{"formula": "NiPtCuGa", "sg": "F4̄3m", "xc": "r2SCAN", "Ni 3d electron count per atom (filled states)": 9.0, "barycentre of the filled part of the Ni 3d band referenced to the Fermi energy [eV]": -1.69, "Pt 5d electron count per atom (filled states)": 9.1, "barycentre of the filled part of the Pt 5d band referenced to the Fermi energy [eV]": -4.07, "Cu 3d electron count per atom (filled states)": 9.7, "barycentre of the filled part of the Cu 3d band referenced to the Fermi energy [eV]": -2.90}
{"formula": "CaFe₅O₇", "sg": "P2₁/m", "xc": "r2SCAN+U", "Fe 3d electron count per atom (filled states)": 6.0, "centroid of the occupied Fe 3d PDOS (E_VBM = 0) [eV]": -4.85, "O 2p electron count per atom (filled states)": 5.2, "centroid of the occupied O 2p PDOS (E_VBM = 0) [eV]": -4.17}
{"formula": "YSb₃O₉", "sg": "Cmcm", "xc": "r2SCAN", "Y 4d electron count per atom (filled states)": 1.0, "centroid of the occupied Y 4d PDOS (E_VBM = 0) [eV]": -2.88, "Sb 5s electron count per atom (filled states)": 0.7, "centroid of the occupied Sb 5s PDOS (E_VBM = 0) [eV]": -8.21, "Sb 5p electron count per atom (filled states)": 1.1, "centroid of the occupied Sb 5p PDOS (E_VBM = 0) [eV]": -4.78}
{"formula": "Na₂Co₅Mo₄O₁₆Cl₄", "sg": "P1̄", "xc": "r2SCAN+U", "Co 3d electron count per atom (filled states)": 7.1, "centroid of the occupied Co 3d PDOS (E_VBM = 0) [eV]": -2.64, "Mo 4d electron count per atom (filled states)": 3.4, "centroid of the occupied Mo 4d PDOS (E_VBM = 0) [eV]": -4.80, "O 2p electron count per atom (filled states)": 4.9, "centroid of the occupied O 2p PDOS (E_VBM = 0) [eV]": -3.35}
{"formula": "Sr₇Sb₃N₂", "sg": "I4/mmm", "xc": "r2SCAN+rVV10", "Sb 5s electron count per atom (filled states)": 1.8, "barycentre of the filled part of the Sb 5s band referenced to the Fermi energy [eV]": -7.84, "Sb 5p electron count per atom (filled states)": 4.9, "barycentre of the filled part of the Sb 5p band referenced to the Fermi energy [eV]": -0.94, "N 2p electron count per atom (filled states)": 4.8, "barycentre of the filled part of the N 2p band referenced to the Fermi energy [eV]": -0.91}
{"formula": "RbPb₂LaCl₈", "sg": "Pmmm", "xc": "r2SCAN+rVV10", "La 4f electron count per atom (filled states)": 0.2, "centroid of the occupied La 4f PDOS (E_VBM = 0) [eV]": -1.16, "Cl 3p electron count per atom (filled states)": 5.5, "centroid of the occupied Cl 3p PDOS (E_VBM = 0) [eV]": -1.45}
{"formula": "Sr₄InSn₃", "sg": "Pmm2", "xc": "r2SCAN", "In 5s electron count per atom (filled states)": 1.5, "barycentre of the filled part of the In 5s band referenced to the Fermi energy [eV]": -5.22, "In 5p electron count per atom (filled states)": 2.8, "barycentre of the filled part of the In 5p band referenced to the Fermi energy [eV]": -1.45, "Sn 5s electron count per atom (filled states)": 1.6, "barycentre of the filled part of the Sn 5s band referenced to the Fermi energy [eV]": -7.24}
{"formula": "YbCo₆Ge₆", "sg": "P6/mmm", "xc": "r2SCAN", "Yb 5d electron count per atom (filled states)": 2.5, "barycentre of the filled part of the Yb 5d band referenced to the Fermi energy [eV]": -4.99, "Yb 4f electron count per atom (filled states)": 13.7, "barycentre of the filled part of the Yb 4f band referenced to the Fermi energy [eV]": -0.36, "Co 3d electron count per atom (filled states)": 7.9, "barycentre of the filled part of the Co 3d band referenced to the Fermi energy [eV]": -2.27}
{"formula": "Co4Ni2Pd3", "sg": "C2/m", "xc": "r2SCAN", "Co 3d electron count per atom (filled states)": 7.7, "barycentre of the filled part of the Co 3d band referenced to the Fermi energy [eV]": -2.81, "Ni 3d electron count per atom (filled states)": 8.8, "barycentre of the filled part of the Ni 3d band referenced to the Fermi energy [eV]": -2.05, "Pd 4d electron count per atom (filled states)": 9.3, "barycentre of the filled part of the Pd 4d band referenced to the Fermi energy [eV]": -3.42}
{"formula": "Cs₃AgCa₂F₉", "sg": "C2/m", "xc": "r2SCAN", "Cs 5p electron count per atom (filled states)": 5.9, "centroid of the occupied Cs 5p PDOS (E_VBM = 0) [eV]": -5.94, "Ag 4d electron count per atom (filled states)": 9.3, "centroid of the occupied Ag 4d PDOS (E_VBM = 0) [eV]": -2.45, "F 2p electron count per atom (filled states)": 5.8, "centroid of the occupied F 2p PDOS (E_VBM = 0) [eV]": -2.43}
{"formula": "SrGd₂O₄", "sg": "Pnma", "xc": "r2SCAN", "Gd 5d electron count per atom (filled states)": 1.2, "centroid of the occupied Gd 5d PDOS (E_VBM = 0) [eV]": -2.07, "Gd 4f electron count per atom (filled states)": 7.1, "centroid of the occupied Gd 4f PDOS (E_VBM = 0) [eV]": -1.98, "O 2p electron count per atom (filled states)": 5.0, "centroid of the occupied O 2p PDOS (E_VBM = 0) [eV]": -1.50}
{"formula": "K3Ru2Br9", "sg": "P63/m", "xc": "r2SCAN+rVV10", "K 3p electron count per atom (filled states)": 6.0, "centroid of the occupied K 3p PDOS (E_VBM = 0) [eV]": -13.03, "Ru 4d electron count per atom (filled states)": 6.8, "centroid of the occupied Ru 4d PDOS (E_VBM = 0) [eV]": -2.20, "Br 4p electron count per atom (filled states)": 5.4, "centroid of the occupied Br 4p PDOS (E_VBM = 0) [eV]": -2.62}